Simulation summary

Li$_3$Ge (Immm) by LDA => volume 14 Å³ per atom
Sc$_3$Ga$_3$Al$_2$N$_8$ (C2/m), substitutional As on the N site (site 2 of 5), 1 out of 24 by LC-ωPBE => theoretical widest gap near the Fermi level 7.393 eV, theoretical gap between filled and empty levels 7.393 eV